When an O atom (bonded to 2 In and 2 Zn; 3.75 Å from the defect) at interstitial H (charge +1; as a hydroxyl; nearest metals Zn at 2.4 Å, Zn at 2.5 Å, Zn at 2.5 Å, Zn at 2.6 Å and In at 2.7 Å) in amorphous indium-zinc oxide (1:5 In:Zn) is calculated with HSE06 on r2SCAN geometries (remark: such values missed their lab check; a learned potential made the glass), the quadrupole coupling C_Q of ¹⁷O is -2.68 MHz. We ran HSE06 on r2SCAN geometries on an O atom (bonded to 4 Zn at 1.88 to 2.06 Å) in amorphous gallium-zinc oxide (1:2 Ga:Zn) (undefected host, quenched structure no. 5) (remark: such values missed their lab check; a learned potential made the glass; the sign means little, as η is near 1) and found that its quadrupole coupling C_Q of ¹⁷O is 0.99 MHz. We ran HSE06 on r2SCAN geometries on an O atom (bonded to 4 In at 2.18 to 2.31 Å) in amorphous indium-zinc oxide (5:1 In:Zn) (undefected host, quenched structure no. 6) (remark: such values missed their lab check; a learned potential made the glass) and found that its quadrupole coupling C_Q of ¹⁷O is 1.96 MHz. We ran LAK on r2SCAN geometries on an O atom (bonded to 2 In and 1 Ga; 3.77 Å from the defect) at interstitial H (charge +1; as a hydroxyl; nearest metals In at 2.5 Å, In at 2.5 Å, In at 2.7 Å, Zn at 3.0 Å and In at 3.3 Å) in amorphous In-Ga-Zn oxide (In:Ga:Zn = 2:1:2) (remark: such values missed their lab check; a learned potential made the glass) and found that its quadrupole coupling C_Q of ¹⁷O is 4.33 MHz. When an O atom (neighbours Zn at 1.93 Å (which has 5 O), Zn at 1.95 Å (4 O), Ga at 2.05 Å (5 O), In at 2.47 Å (4 O); 3.47 Å from the defect) at an O vacancy (charge 0; the missing O was bonded to 1 In, 1 Ga and 1 Zn; nearest metals Ga at 1.5 Å, In at 1.8 Å, Zn at 2.5 Å, Ga at 3.3 Å and Ga at 3.5 Å) in amorphous multicomponent oxide with In, Ga and Zn cations in a mole ratio of 1:4:1 is calculated with r2SCAN meta-GGA (remark: such values missed their lab check; a learned potential made the glass), the quadrupole coupling C_Q of ¹⁷O is -2.48 MHz and the field-gradient asymmetry η is 0.83. We ran r2SCAN meta-GGA on an O atom (bonded to 2 Ga and 2 Zn; to 1 Ga and 2 Zn without the defect; 3.28 Å from the defect) at interstitial H (charge +1; as a hydroxyl; nearest metals Ga at 2.4 Å, Ga at 2.4 Å, Ga at 2.6 Å, Zn at 2.7 Å and Zn at 3.1 Å) in amorphous gallium-zinc oxide (5:1 Ga:Zn) (remark: such values missed their lab check; a learned potential made the glass) and found that its quadrupole coupling C_Q of ¹⁷O is 2.33 MHz and its field-gradient asymmetry η is 0.68. When an O atom (bonded to 3 Ga at 1.83 to 1.91 Å) (the 3rd highest in coupling of 5 such) in a-Ga2O3 (undefected host, quenched structure no. 5) is calculated with HSE06 on r2SCAN geometries (remark: such values missed their lab check; a learned potential made the glass), the quadrupole coupling C_Q of ¹⁷O is 6.17 MHz. When an O atom (bonded to 4 Zn at 1.94 to 2.06 Å) in amorphous gallium-zinc oxide (1:1 Ga:Zn) (undefected host, quenched structure no. 8) is calculated with HSE06 on r2SCAN geometries (remark: such values missed their lab check; a learned potential made the glass), the quadrupole coupling C_Q of ¹⁷O is 2.20 MHz.